Simulation summary

monoclinic Cu7 N16 Se12 Zr16 in Pm was studied in PET-MAD corrected by r2SCAN, by classical dynamics, where its activation energy for Cu diffusion in the perfect crystal from MD with a DFT-corrected potential equals 0.20 eV and its log Cu tracer diffusivity (or upper bound) in the defect-free crystal at 600 K equals -5.32 log₁₀ of cm²/s.